Computed values

Compound, System, Functional, Remark, "Unrelaxed charge transition level (-1 → 0, initial-state geometry) with respect to the valence band top of Ge [eV]", Relaxation energy after the vertical transition from charge -1 to 0 [eV], ΔQ (0/-1) [amu^½ Å]
missing O atom near the interface of a GeO2 film on Ge(001), "0.4 Å into the amorphous GeO2 from interface 1, at a site bonded to 2 Ge", hybrid DFT (HSE06), one site in one model; one charge is only metastable; this method missed its lab check; includes rebonding, 0.14, 0.86, 14.6